Calculated properties

DFT (r2SCAN) predicts that Y2NiSn2 in C2/m has a total spin moment (SOC included) of 0.55 μB per formula unit. r²SCAN+U shifted to the HSE06 gap gives rhombohedral K3CrO6H6 in R-3c a refractive index perpendicular to the c axis at 589 nm of 1.60 and a nc(589 nm) of 1.65. DFT (r2SCAN) predicts that monoclinic CdPbK2F6 in P21/c has a volume per atom of 17.8 Å³/atom. DFT (r2SCAN) predicts that Tb in P63/mmc has an incompressibility of 39 GPa. Measurements on Tb (α, close-packed hexagonal, P63/mmc) find a bulk modulus of 38.7 GPa (300 K). DFT (r2SCAN) gives rhombohedral MgBiO3 in R3 an effective mass of holes in the a–b plane of 4.6 mₑ and an effective mass of holes in the c direction of 1.8 mₑ. DFT (r2SCAN) predicts that monoclinic Eu5O10Se2I3 in C2/m has a Eu 5d PDOS at EF (states/eV/Eu atom) of 0.035, a Eu 4f PDOS at EF (states/eV/Eu atom) of 1.62, a Se 4p PDOS at EF (states/eV/Se atom) of 0.021, an I 5p PDOS at EF (states/eV/I atom) of 0.61 and an O 2p PDOS at EF (states/eV/O atom) of 0.066. DFT (r2SCAN) predicts that tetragonal CoFeHfSi2 in I-4m2 has an imaginary dielectric function ε2 (interband only) at 3 eV of 12 and an imaginary dielectric function ε2 (interband only) at 5 eV of 8.4. r²SCAN+U predicts that tetragonal MnYO4 in I41/amd has a B/G of 2.66, a compressional wave velocity of 6.80 km s⁻¹, a shear wave velocity of 3.40 km s⁻¹, a Debye sound velocity vD of 3.82 km s⁻¹, a θD of 483 K and a minimum lattice thermal conductivity of 1.4 W/(m K). DFT (r2SCAN) gives hexagonal Ga2FeTi6 in P-62m a principal component of the electric field gradient at the iron site of 8.68 ×10²¹ V/m², an electric field gradient asymmetry η at the iron nucleus of 0.00, a principal component of the electric field gradient at the gallium site of 9.76 ×10²¹ V/m², an electric field gradient asymmetry η at the gallium nucleus of 0.00, a Ga quadrupolar coupling magnitude of 40.4 MHz and a highest Ga NQR frequency of 20.2 MHz. r²SCAN+rVV10 predicts that tetragonal SnSr3S4 in I4/mmm has a density-of-states mass of conduction electrons of 0.58 mₑ, an effective density of states for electrons at T = 300 K of 1.1e+19 cm⁻³, a splitting between the lowest and second-lowest conduction bands of 0.04 eV, a hole effective mass mh* of 0.18 mₑ, a valence-band density-of-states effective mass of 0.56 mₑ and a hole effective density of states (Nv) at 300 K of 1.1e+19 cm⁻³. hybrid DFT (HSE06) gives trigonal PrLi3Sb2 in P-3m1 (remark: 4f levels left out) a calculated energy gap of 0.08 eV. DFT (r2SCAN) predicts that CaLa2Mg in Immm has a formation energy from the elements of -0.02 eV atom⁻¹.